Simulation summary

cubic trinickel aluminide [Pm3̄m], V_Al–C complex, C next to 6 Ni, including the vacancy's formation, C taken from diamond, removed Al referred to the pure element; r2SCAN (remark: not checked against measurements; run without spin, though r2SCAN would give the crystal moments); solution energy (without zero-point energy) 3.29 eV
BSG (Si₃₀B₈O₇₂, B:Si = 4:15), one Ar atom, at one cell's lowest site, centred 3.57 Å from the nearest atom of the undisturbed glass, closest contact Ar to O 3.58 Å; r²SCAN+rVV10 (remark: not checked against measurements; the glass is a bond-switching model); solution energy (from the free gas, negative if bound) -0.29 eV; zero-point correction to the solution energy 0.01 eV